Computed values

Hf2AlN in R-3m | RPA@PBEsol (remark: doubtful: it includes the strain energy of another functional's geometry) | E_f -1.0 eV atom⁻¹
CaMg5Se6 in #12, +1.6% biaxial strain in the (100) plane | WC | electron effective mass 0.34 m_e
C3H9ClSn in #11 | DFT (LDA) (remark: doubtful: it includes the strain energy of another functional's geometry) | E_f -0.3 eV atom⁻¹
Sc3Pd2Cu in #164 | DFT (PBEsol) | E_f -0.7 eV atom⁻¹
LaPd4Al3 in #12 | hybrid DFT (HSE06) | mean density of states in a window of roughly ±0.2 eV centred on E_F 0.376 states/eV per atom
Pd4Ag2ZnCd in #123 | r2SCAN+SOC | mean density of states in a window of roughly ±0.2 eV centred on E_F 0.243 states/eV per atom
BeCaO2 in #122, +1.5% biaxial strain in the (001) plane | DFT (PBEsol) | volume 10 Å^3/atom
Ba2ScFeO6 in #123, spins 120° spiral | DFT (PBEsol) | magnetization M 0.0 Bohr magnetons per atom